- ReMo₂Mn intermetallic (space group #216): PBEsol (remark: not the ground state) volume 14.2 Å³ per atom